rVV10 run on Cs2AgAuTiS4 (space group C222) finished: electron effective mass = 0.72 m_e
HSE06 run on ScCd2 (space group P6/mmm, no. 191) finished: minimum optical phonon frequency ω_min at the Γ point (imaginary modes negative) = 60.01 cm⁻¹
HSE06 run on Cs2RbNbSe3Te (space group Cm, no. 8) finished: mixing energy relative to Rb3NbSe3Te and Cs3NbSe3Te in the R3m structure = 0.117 meV atom⁻¹
PBEsol run on antifluorite potassium oxide (space group Fm-3m, no. 225) (remark: without LO-TO splitting) finished: top zone-centre optical mode = 206 cm⁻¹
PET-OMAD-S (machine-learned potential) run on Hg3ZnSeTe3 (space group Pmm2, no. 25) (remark: without LO-TO splitting) finished: top zone-centre optical mode = 180 cm⁻¹
r2SCAN run on K3NaZn2Se4 (space group Cm) finished: avg. NN distance at the Na site (8 neighbors) = 3.304 Å
r2SCAN run on CsH2N (space group P1, no. 1) finished: a-axis lattice constant = 4.209 Å, unit-cell parameter b = 4.520 Å, unit cell dimension c = 4.551 Å, mass density = 3.227 g/cc, mean NN distance = 1.518 Å; vs measured: CsH2N (P4/nmm): density = 3.7 g/cm³
r2SCAN run on Nb6SnBi (space group Pm-3, no. 200) finished: average volume per atom = 18.9 Å^3/atom
HISS run on CoGa2Se4 (space group I-42m), +0.75% biaxial strain in the (001) plane finished: calculated energy gap = 2.76 eV
BEEF-vdW run on Ba2AgAs (space group Fm-3m, no. 225) (remark: without LO-TO splitting) finished: top zone-centre optical mode = 90 cm⁻¹
SevenNet-0 (machine-learned potential) run on TiV2RuN4 (space group P-3m1, no. 164) finished: C44 = 39.46 GPa, νH = 0.382, longitudinal acoustic velocity (polycrystalline average) = 7.854 km s⁻¹, isotropic aggregate VS = 3.430 km s⁻¹, θD from the mean sound velocity = 545.4 K
r2SCAN-L run on Cu2AgC3N3S3 (space group Cm, no. 8) finished: mixing energy relative to CuCNS and AgCNS in the R3m structure = 2.765 meV atom⁻¹
optB88-vdW run on Lu2AsBi (space group R-3m, no. 166) finished: N(E) within ~0.2 eV of EF = 0.174 states/eV per atom, avg. Fermi velocity vF = 6.890 10⁵ m/s
vdW-DF run on titanium monoselenide (space group P-6m2, no. 187) finished: N(E) within ~0.2 eV of EF = 0.227 states/eV per atom, avg. Fermi velocity vF = 2.190 10⁵ m/s
r2SCAN+rVV10 run on TaAuPtNi (space group I-4m2) finished: calculated energy gap = 0.00 eV
RPA@r2SCAN run on ScPt2Si2 (space group I4/mmm, no. 139) finished: formation energy from the elements = -0.84 eV atom⁻¹